Simulation summary

## Si₂Ta (P6₂22, no. 180), free-standing [21̄1̄0] nanowire (d = 1.07 nm), Ta₁₀Si₂₀ per period, 30 atoms in total
DFT-r2SCAN results
remark: partly reconstructed from the ideal cut; magnetic here, unlike the bulk, perhaps spuriously
average bond length change upon relaxation from the ideal cut: -1.2 %
maximum wire width measured from nucleus to nucleus: 10.6 Å

## Ti (P6₃/mmc, no. 194), free-standing [101̄0] nanowire (d = 0.59 nm), periodic cell containing 8 atoms
DFT-r2SCAN results
remark: partly reconstructed from the ideal cut; magnetic here, unlike the bulk, perhaps spuriously
average bond length change upon relaxation from the ideal cut: -2.8 %
maximum wire width measured from nucleus to nucleus: 4.7 Å

## Al₂Pt (Fm3̄m, no. 225), free-standing [100] nanowire (d = 0.82 nm), Al₁₂Pt₆ per period, 18 atoms in total
DFT-r2SCAN results
average bond length change upon relaxation from the ideal cut: -2.3 %
maximum wire width measured from nucleus to nucleus: 7.1 Å